| formula | symmetry | system | theory | result | lab value |
|---|---|---|---|---|---|
| trigonal Li7Pb2 | #164 | - | r2SCAN | mass per unit volume 4.63 g/cm3; ΔE vs. competing phases -7 meV per atom; cohesive energy E_c 2.23 eV per atom; N(E_F) 0.22 per eV per atom | Li7Pb2 (hexagonal, P321): density = 4.53 g/cm³ (helium displacement densitometer) |
| W3ReB4 | Amm2 | - | r2SCAN | mass per unit volume 15.83 g/cm3; ΔE vs. competing phases 81 meV per atom; cohesive energy E_c 7.32 eV per atom; N(E_F) 0.37 per eV per atom | - |
| rhombohedral Sc2PdAl3 | #166 | - | r2SCAN | mass per unit volume 4.40 g/cm3; ΔE vs. competing phases -10 meV per atom; cohesive energy E_c 4.56 eV per atom; N(E_F) 0.63 per eV per atom | - |
| hexagonal RbLiCrO4 | #173 | - | PBE | mass per unit volume 2.86 g/cm3; ΔE vs. competing phases -17 meV per atom; cohesive energy E_c 4.79 eV per atom | - |
| NaSrCl3 | R-3 | - | r²SCAN+rVV10 | mass per unit volume 2.55 g/cm3; ΔE vs. competing phases 66 meV per atom; cohesive energy E_c 3.95 eV per atom | - |
| Cu2MnGeTe4 | I-42m | - | r2SCAN | mass per unit volume 5.70 g/cm3; ΔE vs. competing phases 17 meV per atom; cohesive energy E_c 3.22 eV per atom | - |
| vacancy-ordered double perovskite Rb2SnCl6 | Fm-3m | - | r2SCAN | mass per unit volume 3.17 g/cm3; ΔE vs. competing phases -143 meV per atom; cohesive energy E_c 3.15 eV per atom | - |
| tetragonal MgMn2ZnGe2 | #99 | - | r2SCAN | mass per unit volume 5.73 g/cm3; ΔE vs. competing phases 41 meV per atom; cohesive energy E_c 3.07 eV per atom; N(E_F) 0.38 per eV per atom | - |
| tetragonal SrCN2 | #140 | - | r2SCAN | mass per unit volume 3.80 g/cm3; ΔE vs. competing phases 30 meV per atom; cohesive energy E_c 5.70 eV per atom | - |
| Cs2CuCoS2Cl | I-4m2 | - | r2SCAN | mass per unit volume 4.52 g/cm3; cohesive energy E_c 3.64 eV per atom | - |
| NaHS | P213 | - | r2SCAN | mass per unit volume 1.42 g/cm3; cohesive energy E_c 2.86 eV per atom | NaHS (R-3m): density = 1.79 g/cm³ (298 K) |
| SbCl5 | C2/m | - | r²SCAN+D4 | mass per unit volume 2.95 g/cm3; ΔE vs. competing phases 5 meV per atom | - |
| Ba2CoPtO6 | P-3m1 | - | r2SCAN | mass per unit volume 7.36 g/cm3; ΔE vs. competing phases 26 meV per atom; cohesive energy E_c 5.02 eV per atom; N(E_F) 0.37 per eV per atom | - |
| rhombohedral Gd2Rh3Ir | #166 | - | r2SCAN | mass per unit volume 12.67 g/cm3; ΔE vs. competing phases -4 meV per atom; cohesive energy E_c 6.01 eV per atom; N(E_F) 0.47 per eV per atom | - |
| 1T'''-MoS2 | P31m | - | r²SCAN+D4 | mass per unit volume 4.79 g/cm3; ΔE vs. competing phases 190 meV per atom | MoS2 (hexagonal, P63/mmc): density = 5060 kg/m³ (298 K) |
| monoclinic Ca2LaSbO6 | #14 | - | r2SCAN | mass per unit volume 5.18 g/cm3; ΔE vs. competing phases 64 meV per atom; cohesive energy E_c 5.62 eV per atom | - |
| tetragonal LaRu2C2 | #139 | - | r2SCAN | mass per unit volume 8.26 g/cm3; cohesive energy E_c 6.42 eV per atom; N(E_F) 0.42 per eV per atom | - |
| tetragonal NaCa4Sb3 | #140 | - | PBE | mass per unit volume 3.70 g/cm3; cohesive energy E_c 2.90 eV per atom; N(E_F) 0.43 per eV per atom | - |
| tetragonal Cs2CuF6 | #139 | - | r2SCAN | mass per unit volume 4.13 g/cm3; ΔE vs. competing phases -40 meV per atom; cohesive energy E_c 3.36 eV per atom | - |
| Li4AgF5 | R-3m | - | r²SCAN+rVV10 | mass per unit volume 4.12 g/cm3; ΔE vs. competing phases 15 meV per atom; cohesive energy E_c 4.19 eV per atom | - |
| cubic perovskite BaVO3 | - | - | r2SCAN | mass per unit volume 6.44 g/cm3; cohesive energy E_c 6.00 eV per atom; N(E_F) 0.295 per eV per atom | - |
| BeF2 | C2/c | - | r2SCAN | mass per unit volume 2.41 g/cm3; ΔE vs. competing phases -2037 meV per atom; cohesive energy E_c 5.35 eV per atom | BeF2 (amorphous): density = 1.98 g/cm³; BeF2 (phase not stated): cohesive energy = 5.13 eV per atom (heats of formation) |
| spinel MgV2O4 | Fd-3m | - | PBE | mass per unit volume 4.23 g/cm3; ΔE vs. competing phases -7 meV per atom; cohesive energy E_c 5.94 eV per atom | density = 4.31 g/cm³ (magnesiocoulsonite, spinel, natural mineral) |
| tetragonal RaIn2Po4 | #125 | - | r2SCAN | mass per unit volume 7.16 g/cm3; ΔE vs. competing phases -45 meV per atom; cohesive energy E_c 2.91 eV per atom | - |
| monoclinic CaHf2O5 | #9 | - | r2SCAN | mass per unit volume 7.68 g/cm3; ΔE vs. competing phases 91 meV per atom; cohesive energy E_c 7.24 eV per atom | - |
| rhombohedral Li2CrO3 | #167 | - | r²SCAN+U | mass per unit volume 4.03 g/cm3; ΔE vs. competing phases 141 meV per atom; N(E_F) 0.27 per eV per atom | - |
| monoclinic RbKMnAl4O9 | #8 | - | r²SCAN+U | mass per unit volume 3.80 g/cm3; ΔE vs. competing phases 4 meV per atom | - |
| orthorhombic KCu(CO3)F | #26 | - | r2SCAN | mass per unit volume 3.35 g/cm3; ΔE vs. competing phases -18 meV per atom; cohesive energy E_c 4.82 eV per atom | - |
| tetragonal Cs2PdBr4 | #123 | - | optB86b-vdW | mass per unit volume 4.05 g/cm3; ΔE vs. competing phases 13 meV per atom | - |
| Ba5Ga5Sn | P-6m2 | - | r2SCAN | mass per unit volume 5.55 g/cm3; ΔE vs. competing phases 10 meV per atom; cohesive energy E_c 3.12 eV per atom; N(E_F) 0.45 per eV per atom | - |
| VRuP2 | P-3m1 | no spin | r2SCAN | mass per unit volume 6.49 g/cm3; cohesive energy E_c 5.06 eV per atom; N(E_F) 0.84 per eV per atom | - |
| LaAgCdAs2 | P3m1 | - | r²SCAN+rVV10 | mass per unit volume 7.06 g/cm3; ΔE vs. competing phases -14 meV per atom; cohesive energy E_c 3.80 eV per atom | - |